LAK predicts that BaAl$_2$Si$_2$ in I4/mmm, tetragonal (crystal structure from r2SCAN) has a ballistic conductance per unit area across the (001) plane of 0.149 ×10¹⁵ S/m², a ballistic conductance per unit area across the (100) plane of 0.168 ×10¹⁵ S/m², a ballistic conductance per unit area across the (110) plane of 0.171 ×10¹⁵ S/m², a ballistic conductance per unit area across the (101) plane of 0.169 ×10¹⁵ S/m² and a ballistic conductance per unit area across the (111) plane of 0.172 ×10¹⁵ S/m².

r2SCAN+SOC predicts that IrGa$_2$ in Cmcm, orthorhombic (relaxed using the r2SCAN functional, a the shortest axis and b the longest) has a ballistic conductance per unit area across the (001) plane of 0.188 ×10¹⁵ S/m², a ballistic conductance per unit area across the (100) plane of 0.581 ×10¹⁵ S/m², a ballistic conductance per unit area across the (010) plane of 0.175 ×10¹⁵ S/m², a ballistic conductance per unit area across the (110) plane of 0.559 ×10¹⁵ S/m², a ballistic conductance per unit area across the (101) plane of 0.552 ×10¹⁵ S/m² and a ballistic conductance per unit area across the (011) plane of 0.175 ×10¹⁵ S/m².

DFT-PBEsol gives β-WB in Cmcm, orthorhombic (r2SCAN-relaxed structure, c < a < b) a ballistic conductance per unit area across the (111) plane of 1.07 ×10¹⁵ S/m².

r2SCAN+SOC gives YAu$_2$ in I4/mmm, tetragonal (remark: not checked against measurements) a ballistic conductance per unit area across the (001) plane of 0.468 ×10¹⁵ S/m², a ballistic conductance per unit area across the (100) plane of 0.432 ×10¹⁵ S/m², a ballistic conductance per unit area across the (110) plane of 0.447 ×10¹⁵ S/m², a ballistic conductance per unit area across the (101) plane of 0.450 ×10¹⁵ S/m², a ballistic conductance per unit area across the (111) plane of 0.454 ×10¹⁵ S/m² and a direction-averaged specific Sharvin conductance of 0.462 ×10¹⁵ S/m².

DFT-HSE06 predicts that Li$_3$Pb in Fm$\bar{3}$m, cubic (crystal structure from r2SCAN) has a ballistic conductance per unit area across the (001) plane of 0.578 ×10¹⁵ S/m², a ballistic conductance per unit area across the (110) plane of 0.586 ×10¹⁵ S/m² and a ballistic conductance per unit area across the (111) plane of 0.592 ×10¹⁵ S/m².

RPBE predicts that Cu2Cd Laves phase in P63/mmc (remark: not checked against measurements) has a ballistic conductance per unit area across the (0001) plane of 0.704 ×10¹⁵ S/m², a ballistic conductance per unit area across the (10$\bar{1}$0) plane of 0.778 ×10¹⁵ S/m², a ballistic conductance per unit area across the (11$\bar{2}$0) plane of 0.804 ×10¹⁵ S/m², a ballistic conductance per unit area across the (10$\bar{1}$1) plane of 0.772 ×10¹⁵ S/m² and a direction-averaged specific Sharvin conductance of 0.771 ×10¹⁵ S/m².

DFT-r2SCAN gives Ni2VAl in Fm-3m (r2SCAN structure) (remark: the lattice has imaginary phonons at 295 K in one or more functionals) a ballistic conductance per unit area across the (001) plane of 0.642 ×10¹⁵ S/m², a ballistic conductance per unit area across the (110) plane of 0.672 ×10¹⁵ S/m² and a ballistic conductance per unit area across the (111) plane of 0.699 ×10¹⁵ S/m².

DFT-HSE06 gives LaAu in Pnma (r2SCAN structure, axes b < c < a) a ballistic conductance per unit area across the (111) plane of 0.274 ×10¹⁵ S/m².

r2SCAN+SOC gives YIrGe in Pnma, orthorhombic (r2SCAN-optimized geometry with lattice parameters b < a < c) a ballistic conductance per unit area across the (001) plane of 0.213 ×10¹⁵ S/m², a ballistic conductance per unit area across the (100) plane of 0.196 ×10¹⁵ S/m², a ballistic conductance per unit area across the (010) plane of 0.265 ×10¹⁵ S/m², a ballistic conductance per unit area across the (110) plane of 0.250 ×10¹⁵ S/m², a ballistic conductance per unit area across the (101) plane of 0.212 ×10¹⁵ S/m² and a ballistic conductance per unit area across the (011) plane of 0.273 ×10¹⁵ S/m².

LAK predicts that Heusler LuAu$_2$In (crystal structure from r2SCAN) has a ballistic conductance per unit area across the (001) plane of 0.662 ×10¹⁵ S/m², a ballistic conductance per unit area across the (110) plane of 0.671 ×10¹⁵ S/m² and a ballistic conductance per unit area across the (111) plane of 0.710 ×10¹⁵ S/m².

r2SCAN+SOC predicts that B2 RuGa (remark: not checked against measurements) has a ballistic conductance per unit area across the (001) plane of 1.22 ×10¹⁵ S/m², a ballistic conductance per unit area across the (110) plane of 1.27 ×10¹⁵ S/m², a ballistic conductance per unit area across the (111) plane of 1.28 ×10¹⁵ S/m² and a direction-averaged specific Sharvin conductance of 1.26 ×10¹⁵ S/m².

r2SCAN+SOC gives CaPdSn in Pnma, orthorhombic (r2SCAN-optimized geometry with lattice parameters b < a < c) a ballistic conductance per unit area across the (111) plane of 0.382 ×10¹⁵ S/m².

DFT-HSE06 gives rock-salt ZrN (crystal structure from r2SCAN) a ballistic conductance per unit area across the (001) plane of 1.05 ×10¹⁵ S/m², a ballistic conductance per unit area across the (110) plane of 1.13 ×10¹⁵ S/m² and a ballistic conductance per unit area across the (111) plane of 1.16 ×10¹⁵ S/m².

DFT-r2SCAN gives Zr$_3$As$_2$ in Pnma, orthorhombic (r²SCAN geometry, b < c < a setting) a ballistic conductance per unit area across the (001) plane of 0.259 ×10¹⁵ S/m², a ballistic conductance per unit area across the (100) plane of 0.230 ×10¹⁵ S/m², a ballistic conductance per unit area across the (010) plane of 0.204 ×10¹⁵ S/m², a ballistic conductance per unit area across the (110) plane of 0.208 ×10¹⁵ S/m², a ballistic conductance per unit area across the (101) plane of 0.257 ×10¹⁵ S/m² and a ballistic conductance per unit area across the (011) plane of 0.215 ×10¹⁵ S/m².

LAK gives LiPd2Tl in I4/mmm (r2SCAN structure) a ballistic conductance per unit area across the (001) plane of 0.830 ×10¹⁵ S/m², a ballistic conductance per unit area across the (100) plane of 0.456 ×10¹⁵ S/m², a ballistic conductance per unit area across the (110) plane of 0.525 ×10¹⁵ S/m², a ballistic conductance per unit area across the (101) plane of 0.579 ×10¹⁵ S/m² and a ballistic conductance per unit area across the (111) plane of 0.554 ×10¹⁵ S/m².

DFT-PBEsol predicts that Y$_2$AlGe$_3$ in Pnma, orthorhombic (r2SCAN-optimized geometry with lattice parameters b < a < c) has a ballistic conductance per unit area across the (001) plane of 0.190 ×10¹⁵ S/m², a ballistic conductance per unit area across the (100) plane of 0.382 ×10¹⁵ S/m², a ballistic conductance per unit area across the (010) plane of 0.204 ×10¹⁵ S/m², a ballistic conductance per unit area across the (110) plane of 0.286 ×10¹⁵ S/m², a ballistic conductance per unit area across the (101) plane of 0.364 ×10¹⁵ S/m² and a ballistic conductance per unit area across the (011) plane of 0.203 ×10¹⁵ S/m².

DFT-PBEsol predicts that LaMg$_2$Cu$_9$ in P6$_3$/mmc, hexagonal (crystal structure from r2SCAN) has a ballistic conductance per unit area across the (0001) plane of 0.552 ×10¹⁵ S/m², a ballistic conductance per unit area across the (10$\bar{1}$0) plane of 0.370 ×10¹⁵ S/m², a ballistic conductance per unit area across the (11$\bar{2}$0) plane of 0.377 ×10¹⁵ S/m² and a ballistic conductance per unit area across the (10$\bar{1}$1) plane of 0.396 ×10¹⁵ S/m².

DFT-PBEsol predicts that TaCoSi in Pnma, orthorhombic (r2SCAN-optimized geometry with lattice parameters b < a < c) has a ballistic conductance per unit area across the (001) plane of 0.128 ×10¹⁵ S/m², a ballistic conductance per unit area across the (100) plane of 0.110 ×10¹⁵ S/m², a ballistic conductance per unit area across the (010) plane of 0.158 ×10¹⁵ S/m², a ballistic conductance per unit area across the (110) plane of 0.149 ×10¹⁵ S/m², a ballistic conductance per unit area across the (101) plane of 0.118 ×10¹⁵ S/m² and a ballistic conductance per unit area across the (011) plane of 0.153 ×10¹⁵ S/m².

LAK predicts that Mg$_3$Pd in P6$_3$cm, hexagonal (crystal structure from r2SCAN) has a ballistic conductance per unit area across the (0001) plane of 0.607 ×10¹⁵ S/m², a ballistic conductance per unit area across the (10$\bar{1}$0) plane of 0.547 ×10¹⁵ S/m², a ballistic conductance per unit area across the (11$\bar{2}$0) plane of 0.561 ×10¹⁵ S/m² and a ballistic conductance per unit area across the (10$\bar{1}$1) plane of 0.590 ×10¹⁵ S/m².

DFT-PBEsol gives CaPb in P4/mmm, tetragonal (crystal structure from r2SCAN) (remark: the lattice has imaginary phonons at 295 K in one or more functionals) a ballistic conductance per unit area across the (001) plane of 0.234 ×10¹⁵ S/m², a ballistic conductance per unit area across the (100) plane of 0.550 ×10¹⁵ S/m², a ballistic conductance per unit area across the (110) plane of 0.641 ×10¹⁵ S/m², a ballistic conductance per unit area across the (101) plane of 0.490 ×10¹⁵ S/m² and a ballistic conductance per unit area across the (111) plane of 0.597 ×10¹⁵ S/m².

DFT-r2SCAN predicts that LuPt$_2$B in P6$_2$22, hexagonal (crystal structure from r2SCAN) has a ballistic conductance per unit area across the (0001) plane of 0.130 ×10¹⁵ S/m², a ballistic conductance per unit area across the (10$\bar{1}$0) plane of 0.118 ×10¹⁵ S/m², a ballistic conductance per unit area across the (11$\bar{2}$0) plane of 0.116 ×10¹⁵ S/m² and a ballistic conductance per unit area across the (10$\bar{1}$1) plane of 0.127 ×10¹⁵ S/m².

r2SCAN+SOC predicts that LaOs$_2$B$_2$ in Fddd, orthorhombic (r²SCAN geometry, a < b < c setting) has a ballistic conductance per unit area across the (111) plane of 0.262 ×10¹⁵ S/m².

LAK predicts that C14 MoBe2 in P63/mmc (r2SCAN structure) has a ballistic conductance per unit area across the (0001) plane of 0.557 ×10¹⁵ S/m², a ballistic conductance per unit area across the (10$\bar{1}$0) plane of 0.408 ×10¹⁵ S/m², a ballistic conductance per unit area across the (11$\bar{2}$0) plane of 0.420 ×10¹⁵ S/m² and a ballistic conductance per unit area across the (10$\bar{1}$1) plane of 0.451 ×10¹⁵ S/m².

DFT-PBEsol gives HfRhSi in Pnma, orthorhombic (r2SCAN-optimized geometry with lattice parameters b < a < c) a ballistic conductance per unit area across the (001) plane of 0.487 ×10¹⁵ S/m², a ballistic conductance per unit area across the (100) plane of 0.388 ×10¹⁵ S/m², a ballistic conductance per unit area across the (010) plane of 0.470 ×10¹⁵ S/m², a ballistic conductance per unit area across the (110) plane of 0.445 ×10¹⁵ S/m², a ballistic conductance per unit area across the (101) plane of 0.453 ×10¹⁵ S/m² and a ballistic conductance per unit area across the (011) plane of 0.491 ×10¹⁵ S/m².

DFT-PBEsol predicts that Hf$_2$In$_5$ in P4/mbm, tetragonal (crystal structure from r2SCAN) has a ballistic conductance per unit area across the (001) plane of 0.558 ×10¹⁵ S/m², a ballistic conductance per unit area across the (100) plane of 0.212 ×10¹⁵ S/m², a ballistic conductance per unit area across the (110) plane of 0.203 ×10¹⁵ S/m², a ballistic conductance per unit area across the (101) plane of 0.539 ×10¹⁵ S/m² and a ballistic conductance per unit area across the (111) plane of 0.521 ×10¹⁵ S/m².

DFT-HSE06 predicts that Heusler LiPd$_2$Ge (crystal structure from r2SCAN) (remark: the lattice has imaginary phonons at 295 K in one or more functionals) has a ballistic conductance per unit area across the (001) plane of 0.961 ×10¹⁵ S/m², a ballistic conductance per unit area across the (110) plane of 0.951 ×10¹⁵ S/m² and a ballistic conductance per unit area across the (111) plane of 0.965 ×10¹⁵ S/m².

LAK predicts that TlCu$_4$S$_3$ in P4/mmm, tetragonal (crystal structure from r2SCAN) has a ballistic conductance per unit area across the (001) plane of 0.125 ×10¹⁵ S/m², a ballistic conductance per unit area across the (100) plane of 0.326 ×10¹⁵ S/m², a ballistic conductance per unit area across the (110) plane of 0.291 ×10¹⁵ S/m², a ballistic conductance per unit area across the (101) plane of 0.306 ×10¹⁵ S/m² and a ballistic conductance per unit area across the (111) plane of 0.282 ×10¹⁵ S/m².

r2SCAN+SOC gives LuAu4 in I4/m (r2SCAN structure) a ballistic conductance per unit area across the (001) plane of 0.432 ×10¹⁵ S/m², a ballistic conductance per unit area across the (100) plane of 0.430 ×10¹⁵ S/m², a ballistic conductance per unit area across the (110) plane of 0.436 ×10¹⁵ S/m², a ballistic conductance per unit area across the (101) plane of 0.458 ×10¹⁵ S/m² and a ballistic conductance per unit area across the (111) plane of 0.464 ×10¹⁵ S/m².

LAK gives TaNi2TeSe in Pnma (r2SCAN structure, axes b < a < c) (remark: without dispersion, so weakly bound layers or chains may lie too far apart) a ballistic conductance per unit area across the (001) plane of 0.0459 ×10¹⁵ S/m², a ballistic conductance per unit area across the (100) plane of 0.464 ×10¹⁵ S/m², a ballistic conductance per unit area across the (010) plane of 0.405 ×10¹⁵ S/m², a ballistic conductance per unit area across the (110) plane of 0.416 ×10¹⁵ S/m², a ballistic conductance per unit area across the (101) plane of 0.434 ×10¹⁵ S/m² and a ballistic conductance per unit area across the (011) plane of 0.398 ×10¹⁵ S/m².

TASK predicts that L12 NbZn3 in Pm-3m (remark: not checked against measurements) has a ballistic conductance per unit area across the (001) plane of 0.492 ×10¹⁵ S/m², a ballistic conductance per unit area across the (110) plane of 0.505 ×10¹⁵ S/m², a ballistic conductance per unit area across the (111) plane of 0.479 ×10¹⁵ S/m² and a direction-averaged specific Sharvin conductance of 0.500 ×10¹⁵ S/m².

DFT-PBEsol gives Sc$_4$NCl$_6$ in Pbam, orthorhombic (r2SCAN-relaxed structure, c < a < b) a ballistic conductance per unit area across the (001) plane of 0.278 ×10¹⁵ S/m², a ballistic conductance per unit area across the (100) plane of 0.0442 ×10¹⁵ S/m², a ballistic conductance per unit area across the (010) plane of 0.0438 ×10¹⁵ S/m², a ballistic conductance per unit area across the (110) plane of 0.0416 ×10¹⁵ S/m², a ballistic conductance per unit area across the (101) plane of 0.266 ×10¹⁵ S/m² and a ballistic conductance per unit area across the (011) plane of 0.266 ×10¹⁵ S/m².

DFT-HSE06 predicts that CsCl-type LaIn in Pm-3m (r2SCAN structure) (remark: the lattice has imaginary phonons at 295 K in one or more functionals) has a ballistic conductance per unit area across the (001) plane of 0.209 ×10¹⁵ S/m², a ballistic conductance per unit area across the (110) plane of 0.213 ×10¹⁵ S/m² and a ballistic conductance per unit area across the (111) plane of 0.211 ×10¹⁵ S/m².